First-principles data

We ran PBEsol on monoclinic Ge<sub>2</sub>HfN<sub>8</sub>Si<sub>3</sub> (space group Pm) and found that its CBM effective mass is 0.40 m₀.
When monoclinic NbS<sub>5</sub>Se<sub>3</sub>Sn<sub>3</sub> (space group Cm) is calculated with SevenNet-0 (machine-learned potential), the compression modulus is 27 GPa.
We ran r2SCAN on rhombohedral AlAsGa<sub>6</sub>Sb<sub>6</sub> (space group R3m) (at 1 GPa) and found that its relative volume variation is -1.714 %.
In experiments on TiO2 (Pbca), the band gap is 3.0 eV (brookite). When brookite TiO2 (space group Pbca) is calculated with HSE06, the theoretical direct band gap is 3.795 eV.